Computed values

At the DFT-r2SCAN level, K₂LiBP₂O₈ in No. 14 shows an electron effective mass m* along a direction tilted 2° from the reciprocal axis a* of 0.54 m₀, an electron effective mass along the b axis of 0.57 m₀ and an electron effective mass at 2° from the c axis of 0.58 m₀.

According to DFT-r2SCAN, Y₂MgCu₃Ga₄ in No. 115 has a Cu–Ga nearest-neighbor distance of 2.36 angstrom, a Mg–Ga nearest-neighbor distance of 2.61 angstrom and an Y–Cu nearest-neighbor distance of 3.09 angstrom.

According to DFT-r2SCAN, BaCu₂Al in No. 194 has an electric field gradient (EFG) Vzz at barium nuclei of -18.6 ×10²¹ V/m², an asymmetry parameter of the electric field gradient at Ba of 0.00, a Ba quadrupolar coupling magnitude of 106 MHz, a highest Ba NQR frequency of 53.0 MHz, an electric field gradient (EFG) Vzz at copper nuclei of 6.06 ×10²¹ V/m² and an asymmetry parameter of the electric field gradient at Cu of 0.00.

At the r2SCAN shifted to the HSE06 gap level, KEu(CO₃)₂ in No. 15 shows a RI (long-wavelength limit) of 1.73, an ion-clamped dielectric constant of 2.98, an optical constant n at 589 nm of 1.83, a birefringence in the long-wavelength limit of 0.224, a birefringence at a wavelength of 589 nm of 0.347 and a lowest photon energy with direct absorption coefficient α_dir ≥ 1 μm⁻¹ of 2.73 eV.